Calculated properties

Q: What does DFT (PBEsol) give for As_{Te} (site 4 of 4) in a sheet of Se2Te2TiZr (on 1 of 12 sublattice sites)?
A: The substitution energy is 0.97 eV.

Task: estimate the r2SCAN+SOC result for Zn substituting for Si in Y2Pd5Si2 in P4/mmm (1 in 8) (remark: doubtful: it includes the strain energy of another functional's geometry).
Answer: substitution energy 1.09 eV

Q: What does OFR2 give for Sn_{Al} in Al2BRh6 in Fm-3m, No. 225 (on 1 of 8 sublattice sites) (remark: doubtful: it includes the strain energy of another functional's geometry)?
A: The substitution energy is 0.52 eV.

Q: What does DFT (r2SCAN) give for C_{N} in InMgNSc2 in P4/mmm, No. 123 (on 1 of 8 sublattice sites)?
A: The substitution energy is 2.57 eV.

Q: What does rev-vdW-DF2 give for Sn_{Pd} (next to 6 Al and 7 Pd) in Al3Pd5 in Pbam, No. 55 (on 1 of 20 sublattice sites) (remark: doubtful: it includes the strain energy of another functional's geometry)?
A: The substitution energy is 2.16 eV.

Q: What does r2SCAN+SOC give for Zn_{Al} in AlNSc2 in P6_3/mmc, No. 194 (on 1 of 8 sublattice sites)?
A: The substitution energy is 0.56 eV.

Task: estimate the r2SCAN+rVV10 result for Sb_{Ti} in HfS2Se2Ti in P2/m, No. 10 (on 1 of 4 sublattice sites) (remark: doubtful: it includes the strain energy of another functional's geometry).
Answer: substitution energy 3.92 eV

Task: estimate the DFT (r2SCAN) result for Sn_{Cd} (6-fold site) in Au3Cd5 in C2/c, No. 15 (on 1 of 20 sublattice sites) (remark: doubtful).
Answer: substitution energy 0.65 eV